r2SCAN gives hexagonal MnGa2Al6 (P-62m) an a-axis length of 7.114 angstrom, a c lattice constant of 3.159 angstrom, a calculated density of 4.273 g/cc, a ⟨d_NN⟩ of 2.529 angstrom, a shortest Ga–neighbor distance in the first coordination shell of 2.664 angstrom and a longest Ga bond length in the first coordination shell of 2.777 angstrom.
PBEsol gives Cd4SSe2Te (R3m) a mean density of states in a window of roughly ±0.2 eV centred on E_F of 0.187 states/eV per atom.
PET-MAD-S 1.6 (machine-learned potential) gives Mg2BeCd3Te6 (P3m1) (-1.5% biaxial strain in the (0001) plane, other dimensions held) a strain energy of 4.074 meV per atom and an average in-plane stress (σ_xx + σ_yy)/2 (tensile > 0) of -1.375 GPa.
PBEsol predicts that cubic Nb3Ru (Pm-3n) has a mean density of states in a window of roughly ±0.2 eV centred on E_F of 0.724 states/eV per atom.